{"compound": "WReO6", "space_group": "I4/mmm", "method": "MACE-MPA-0 (machine-learned potential)", "total-energy difference E − E(ordered P4/mbm) [meV per atom]": 9.729}